Calculated properties

1. amorphous Si–Mg–O–N (31.7 at.% Si, 9.5 at.% Mg, 30.6 at.% O and 28.2 at.% N): r²SCAN with HSE06's shift (remark: a learned potential made the glass) calculated Tauc gap 5.06 eV, refractive index at a wavelength of 633 nm 1.770
2. amorphous As33Te39Se28: r²SCAN+rVV10 (remark: a learned potential made the glass) dens. 5.070 g cm⁻³, E-modulus 17.7 GPa, average atomic coordination 2.37, avg. bond length 2.575 angstrom, energy of formation 0.0540 eV atom⁻¹
3. amorphous Si–La–B–O–N (19.8 at.% Si, 13.9 at.% La, 5.9 at.% B, 42.2 at.% O and 18.1 at.% N): DFT (r2SCAN) (remark: a learned potential made the glass) static dielectric constant ε_0 13.4
4. amorphous SiNO (atomic ratio Si:N:O = 53:40:7, ρ = 2.881 g/cm³): r²SCAN with HSE06's shift (remark: a learned potential made the glass; this method failed a lab check: refractive index) refractive index at a wavelength of 633 nm 2.663
5. amorphous Si42La36Al22 oxide: a learned potential dens. 4.058 g cm⁻³, atom density 69.63 atoms/nm³, average cation coordination number 5.209
6. amorphous GaGeAsS (atomic ratio Ga:Ge:As:S = 15:29:16:40): r²SCAN+D3 (remark: a learned potential made the glass) ΔE_f -0.259 eV atom⁻¹
7. amorphous Si15Te50S35: r²SCAN+rVV10 (remark: a learned potential made the glass) dens. 4.111 g cm⁻³, E-modulus 16.4 GPa, average atomic coordination 2.38, avg. bond length 2.448 angstrom, energy of formation -0.211 eV atom⁻¹
8. amorphous GeTe (atomic ratio Ge:Te = 33:67): r²SCAN+rVV10 (remark: a learned potential made the glass) dens. 5.430 g cm⁻³, E-modulus 22.8 GPa, average atomic coordination 2.72, avg. bond length 2.681 angstrom, energy of formation 0.0559 eV atom⁻¹
9. amorphous Ge16As5S63Se16: r²SCAN with HSE06's shift (remark: a learned potential made the glass) refractive index at a wavelength of 1550 nm 2.161
10. amorphous B–Ca–Al–O–N (27.9 at.% B, 17.8 at.% Ca, 2.4 at.% Al, 29 at.% O and 22.8 at.% N): DFT (r2SCAN) (remark: a learned potential made the glass) static dielectric constant ε_0 9.44
11. amorphous SiB3.6C12N3.4 (ρ = 3.450 g/cm³): r²SCAN+rVV10 (remark: a learned potential made the glass) E-modulus 707 GPa, average atomic coordination 3.89, avg. bond length 1.561 angstrom, energy of formation 0.246 eV atom⁻¹, scalar pressure 32 GPa
12. amorphous Al17.2Sc10.6Ta8.8O63.5: a learned potential dens. 4.772 g cm⁻³, atom density 81.21 atoms/nm³, average cation coordination number 5.263
13. amorphous Si19.6B11.8K7.8O60.8: DFT (r2SCAN) (remark: a learned potential made the glass) static dielectric constant ε_0 4.93
14. amorphous Ge28As22Sb5Se45: r²SCAN+rVV10 (remark: a learned potential made the glass) dens. 4.649 g cm⁻³, E-modulus 24.1 GPa, average atomic coordination 2.83, avg. bond length 2.457 angstrom, energy of formation -0.100 eV atom⁻¹
15. amorphous Zn65W20Ge15 oxide: r²SCAN with HSE06's shift (remark: a learned potential made the glass) calculated Tauc gap 3.81 eV, refractive index at a wavelength of 633 nm 1.923
16. amorphous Si95Zr5 oxynitride with 25% N: r²SCAN+rVV10 (remark: a learned potential made the glass) dens. 2.578 g cm⁻³, E-modulus 98.3 GPa, average cation coordination number 4.06, avg. bond length 1.683 angstrom, energy of formation -2.42 eV atom⁻¹